- SrRhPd2B (space group P4/mmm): DFT-r2SCAN ε″ (interband, 0.5 eV) 10, ε″ (interband, 0.75 eV) 16, ε″ (interband, 1 eV) 22, ε″ (interband, 1.25 eV) 30, ε″ (interband, 1.5 eV) 31, ε″ (interband, 2 eV) 25
- Mg5Tl2 (space group Ibam, No. 72): DFT-r2SCAN Tl-6s N(EF) per eV per Tl atom 0.035, Tl-6p N(EF) per eV per Tl atom 0.62